First-principles data

r2SCAN meta-GGA predicts that TiTa4Nb4 in #139 has a shear elastic modulus of 43 GPa and a Young's modulus of elasticity of 120 GPa. r2SCAN meta-GGA gives Sc2Ni3P4 in #115 a r2SCAN plasma frequency of 3.59 eV, a r2SCAN resistivity of a square wire of width 8 nm at 300 K of 47.3 μΩ-cm, a r2SCAN electron-phonon resistivity at 77 K in the Ziman approximation of 3.35 μΩ-cm, a r2SCAN Drude scattering time τ at 300 K of 12.7 fs, a temperature coefficient of the phonon-limited resistivity at 300 K of 0.388 % per K and a resistivity anisotropy ρ_max/ρ_min (r2SCAN) of 1.20. r2SCAN+rVV10, from the Fermi surface gives SrCu2Sn2 in #12 an average plasma frequency ωp of 4.91 eV. Boltzmann equation in r2SCAN gives Y3RuO7 in #20 a fractional contribution of intermode tunnelling to κph at T = 300 K from the phonon Boltzmann equation in r2SCAN of 33.24 % and a r2SCAN average phonon linewidth-to-frequency ratio at 300 K of 6.5 %.